| crystal | case | functional | remark | free energy of reaction (each gas at 1 bar, 25 °C) [eV] | free energy of reaction (each gas at 1 bar, 400 °C) [eV] | free energy of reaction (each gas at 1 bar, 900 °C) [eV] |
|---|---|---|---|---|---|---|
| LaAlO3 with an amorphous structure | reaction La-O + HBr → La-Br + H-O of one molecule with one La-O bond, single 2.45 Å bond chosen for low E_TS, 7 O around the attacked La, 1 Al and 2 La around the leaving O, whose other bonds make 96° and 122° with this one | r2SCAN+rVV10 | this method missed its lab check on reaction energies; a learned potential made the glass; other bonds change too; the search is unsure in glasses with a metal; the molecule falls apart with no barrier; the attacked bond doesn't fully break; includes a lasting rearrangement of the glass | -0.38 | 0.22 | 0.99 |
| amorphous Si40C44H60 (SiC:H, [H] = 42 at.%) | reaction Si-C + HBr → Si-Br + H-C of one molecule with one Si-C bond, one representative site: d(Si–C) = 1.92 Å, attacked Si neighbors 4 C, leaving C neighbors 2 H + 2 Si, ∠Si–C–X = 103°, 109°, 120° from this bond | r2SCAN+rVV10 | this method missed its lab check on reaction energies; the glass is a bond-switching model | 2.92 | 3.55 | 4.37 |
| Si4O5N2 with an amorphous structure | reaction Si-O + HCl → Si-Cl + H-O of one molecule with one Si-O bond, representative scissile bond of 1.62 Å, attacked Si center bearing 3 O and 1 N, departing O 2-fold coordinated by Si with a bond angle of 124° | r2SCAN+rVV10 | this method missed its lab check on reaction energies; a learned potential made the glass; the attacked bond doesn't fully break | 2.14 | 2.73 | 3.49 |
| ZnSnO3 with an amorphous structure | reaction Zn-O + NH3 → Zn-NH2 + H-O of one molecule with one Zn-O bond, at a 1.91 Å scissile bond chosen as representative, where the attacked zinc has 4 O ligands and the leaving oxygen binds 2 Zn and 1 Sn at 103° and 117° to the bond | r2SCAN+rVV10 | this method missed its lab check on reaction energies; a learned potential made the glass; other bonds change too; the search is unsure in glasses with a metal; includes a lasting rearrangement of the glass | 1.65 | 2.32 | 3.17 |
| MgSiO3 with an amorphous structure | reaction Si-O + HBr → Si-Br + H-O of one molecule with one Si-O bond, at a 1.62 Å scissile bond chosen as representative, where the attacked silicon has 4 O ligands and the leaving oxygen binds 1 Si and 2 Mg at 100° and 141° to the bond | r2SCAN+rVV10 | this method missed its lab check on reaction energies; a learned potential made the glass; other bonds change too; the search is unsure in glasses with a metal; the molecule falls apart with no barrier; the attacked bond doesn't fully break; includes a lasting rearrangement of the glass | 2.06 | 2.65 | 3.41 |
| La2Hf2O7 with an amorphous structure | reaction Hf-O + NH3 → Hf-NH2 + H-O of one molecule with one Hf-O bond, at one 1.99 Å bond picked for a low product, with the attacked Hf bonded to 5 O, and the leaving O to 2 Hf and 2 La at angles of 95°, 124° and 127° to the bond | r2SCAN+rVV10 | this method missed its lab check on reaction energies; a learned potential made the glass; other bonds change too; the search is unsure in glasses with a metal; the attacked bond doesn't fully break | 0.51 | 1.16 | 1.99 |
| Hf2Si2O5N2 with an amorphous structure | reaction Si-N + H2 → Si-H + H-N of one molecule with one Si-N bond, single site selected for low E_TS, d(Si–N) = 1.71 Å, attacked Si bonded to 2 O + 2 N, leaving N to 1 Si + 3 Hf at θ = 84°, 123°, 134° from this bond | r2SCAN+rVV10 | this method missed its lab check on reaction energies; a learned potential made the glass; other bonds change too; the search is unsure in glasses with a metal; the attacked bond doesn't fully break | 1.64 | 2.15 | 2.85 |
| Si32P4O74 model of phosphosilicate glass with one phosphorus atom per eight silicon atoms | reaction Si-O + CH3OH → Si-OCH3 + H-O of one molecule with one Si-O bond, one 1.63 Å bond chosen for a low-energy saddle point, first coordination shell 4 O around the attacked Si and 1 P + 1 Si around the leaving O, whose bond angle is 155° | r2SCAN+rVV10 | this method missed its lab check on reaction energies; the glass is a bond-switching model | 0.20 | 0.93 | 1.85 |
| hybrid organosilica glass (SiCOH) with CH2 substituted for one in four bridging oxygens (simulation cell Si32C16O48H32) | reaction Si-C + CH3OH → Si-OCH3 + H-C of one molecule with one Si-C bond, attack on Si bonded to 2 O and 2 C, cleaving one typical 1.88 Å bond to C that carries 2 H and 2 Si, at 107°, 108° and 118° to that bond | r2SCAN+rVV10 | this method missed its lab check on reaction energies; the glass is a bond-switching model | 0.09 | 0.76 | 1.62 |
| Na2Si2O5 with an amorphous structure | reaction Si-O + HF → Si-F + H-O of one molecule with one Si-O bond, one typical bond, r = 1.67 Å, θ(Si–O–Si) = 128°, nearest neighbors of attacked Si: 4 O, of leaving O: 2 Si | r2SCAN+rVV10 | this method missed its lab check on reaction energies; a learned potential made the glass; other bonds change too; the search is unsure in glasses with a metal | 0.09 | 0.66 | 1.38 |
| TiO2 with an amorphous structure | reaction Ti-O + CH3OH → Ti-OCH3 + H-O of one molecule with one Ti-O bond, scission of one 1.93 Å bond chosen for its low-energy product, with 5 O around the attacked titanium and 2 Ti subtending 155° at the leaving oxygen | r2SCAN+rVV10 | this method missed its lab check on reaction energies; a learned potential made the glass; other bonds change too; the search is unsure in glasses with a metal; the attacked bond doesn't fully break; includes a lasting rearrangement of the glass | 0.40 | 1.13 | 2.06 |
| a-SiOₓ (x = 1.5, Si44O66 model) | reaction Si-O + NH3 → Si-NH2 + H-O of one molecule with one Si-O bond, single 1.63 Å Si-O bond singled out for a low TS, attacked Si center bearing 3 O and 1 Si, outgoing O attached to 2 Si with its other bond 157° from the one that breaks | r2SCAN+rVV10 | this method missed its lab check on reaction energies; the glass is a bond-switching model | 1.10 | 1.73 | 2.51 |